Simulation summary

L12 ZrAl3 (space group No. 221), P = 3 GPa / r2SCAN+SOC / density of electronic states g(E) within roughly 0.2 eV on either side of the Fermi level: 0.425 states/eV per atom / mean magnitude of the group velocity on the Fermi surface: 7.508 10⁵ m/s
orthorhombic Zr2CN (space group No. 51) / HSE06 / density of electronic states g(E) within roughly 0.2 eV on either side of the Fermi level: 0.350 states/eV per atom
hexagonal CaAuBi (space group No. 186) / LDA / density of electronic states g(E) within roughly 0.2 eV on either side of the Fermi level: 0.163 states/eV per atom
1T-TiSe2 (space group No. 164), shear strain of +4.5% between the [1-100] and [0001] directions / r2SCAN / density of electronic states g(E) within roughly 0.2 eV on either side of the Fermi level: 0.234 states/eV per atom / mean magnitude of the group velocity on the Fermi surface: 3.275 10⁵ m/s
tetragonal BaLuTe2 (space group No. 123) / r2SCAN / density of electronic states g(E) within roughly 0.2 eV on either side of the Fermi level: 0.488 states/eV per atom / mean magnitude of the group velocity on the Fermi surface: 6.023 10⁵ m/s / direction-averaged ωp: 3.881 eV / unscreened plasma energy in the basal plane: 3.897 eV / ħω_p,c: 3.847 eV / orientation-averaged ρλ product: 21.70 10⁻¹⁶ Ω m²
tetragonal AuSbSn (space group No. 129) / r2SCAN+SOC / density of electronic states g(E) within roughly 0.2 eV on either side of the Fermi level: 0.427 states/eV per atom
trigonal WSi2C3 (space group No. 156) / r2SCAN / density of electronic states g(E) within roughly 0.2 eV on either side of the Fermi level: 0.246 states/eV per atom / direction-averaged ωp: 2.790 eV / unscreened plasma energy in the basal plane: 3.180 eV / ħω_p,c: 1.766 eV / orientation-averaged ρλ product: 24.22 10⁻¹⁶ Ω m² / resistivity–mean free path product in the basal plane: 19.04 10⁻¹⁶ Ω m²
Mg4AgAl (space group I422) / HSE06 / density of electronic states g(E) within roughly 0.2 eV on either side of the Fermi level: 0.379 states/eV per atom